DFT results

elementary step Mo(C6H6)(CO)3* → Mo(CO)3* + C6H6* on Mo(110) at an O precoverage of 11.4 nm⁻², supercell area of 1.75 nm²; harmonic transition-state theory on RPBE//rev-vdW-DF2 (remark: the layer rearranges into a higher form than its reference, and a lower one may exist; the layer has a lower arrangement that the search missed; the surface itself rearranges; only an estimate, as no saddle converged; the reactant is unbound in this method, so this means little); log10 of the forward rate constant in s⁻¹ at 200 °C: -12.5; log10 of the forward rate constant in s⁻¹ at 300 °C: -8.0; log10 of the forward rate constant in s⁻¹ at 400 °C: -4.8
RuH(PF3)3* dissociation to Ru(PF3)3* + H* at the (0001) surface of ruthenium; harmonic transition-state theory on optB88-vdW//rev-vdW-DF2 (remark: the same calculation in rev-vdW-DF2 missed its lab check on barriers); log10 of the forward rate constant in s⁻¹ at 200 °C: 11.4; log10 of the forward rate constant in s⁻¹ at 300 °C: 11.6; log10 of the forward rate constant in s⁻¹ at 400 °C: 11.8; log10 k_b (s⁻¹ per site, unit coverages) at 300 °C: 10.2
CHCHCHCCHC* dissociation to CCHCHCCHC* + H* at the (111) surface of rhodium; harmonic transition-state theory on RPBE//rev-vdW-DF2; log10 of the forward rate constant in s⁻¹ at 200 °C: 10.3; log10 of the forward rate constant in s⁻¹ at 300 °C: 10.8; log10 of the forward rate constant in s⁻¹ at 400 °C: 11.2; log10 k_b (s⁻¹ per site, unit coverages) at 300 °C: 7.9